Computed values

Task: estimate the DFT-PBEsol result for Pb₂Si₃C₄Ge (I-4m2).
Answer: volume 15.0 Å3/atom

Q: What does WC give for HfNbSn (I4mm)?
A: The mean density of states in a window of roughly ±0.2 eV centred on EF is 0.929 states/eV per atom and the ⟨vF⟩ is 2.508 10⁵ m/s.

Q: What does WC give for AuCoP (F-43m)?
A: The net magnetic moment μ is 0.42 μB/atom.

Task: estimate the DFT-PBEsol result for GaAl2B2N5 (Imm2) (at 8 GPa).
Answer: calculated band-gap energy 2.60 eV

Q: What does r²SCAN+rVV10 give for TiTe2 (I4/mmm)?
A: The mean density of states in a window of roughly ±0.2 eV centred on EF is 0.598 states/eV per atom, the degree of spin polarisation around EF is 79.52 % and the max. atomic spin moment ms is 1.455 μB.

Q: What does DFT-HSE06 give for AgInCl₄ (I-4) (at 3 GPa) (remark: without LO-TO splitting)?
A: The maximum zone-center phonon frequency (no LO-TO splitting) is 326 cm⁻¹.

Q: What does DFT-HSE06 give for ZrNiSi (I4/mmm)?
A: The mean density of states in a window of roughly ±0.2 eV centred on EF is 0.490 states/eV per atom.

Q: What does DD-RSH-CAM give for CdZnGeSe₄ (I-4) (+2.4% uniaxial strain along [100])?
A: The calculated direct band gap is 2.109 eV.

Task: estimate the DFT-HSE06 result for MgPtO3 (Cmcm).
Answer: calculated direct band gap 3.562 eV

Task: estimate the SevenNet-0 (machine-learned potential) result for BaVF6 (R-3m).
Answer: lowest zone-center optical phonon frequency (negative if imaginary) 16.22 cm⁻¹

Q: What does DFT-PBEsol give for SrHfF₆ (Fm-3m)?
A: The me* is 0.65 m0.

Task: estimate the DFT (LDA) result for Sn₃Ge₈Si (P3m1).
Answer: lowest zone-center optical phonon frequency (negative if imaginary) 34.28 cm⁻¹

Task: estimate the DFT-r2SCAN result for BaSr₂H₃O₃Br₃ (R3).
Answer: volume 20.5 Å3/atom

Task: estimate the PET-OMat-S (machine-learned potential) result for LuWO₄ (Cmmm).
Answer: volume 13.0 Å3/atom

Task: estimate the SevenNet-0 (machine-learned potential) result for MgZn₂SbAs (C2/m).
Answer: elastic Debye temperature θD 174.6 K

Q: What does DFT-r2SCAN give for Hf₂NbIrO₈ (Cmm2) (remark: without LO-TO splitting)?
A: The maximum zone-center phonon frequency (no LO-TO splitting) is 790 cm⁻¹.